Q: What does HSE give for Ag2TaXeF11 in Cm, no. 8?
A: The calculated bandgap energy is 2.34 eV.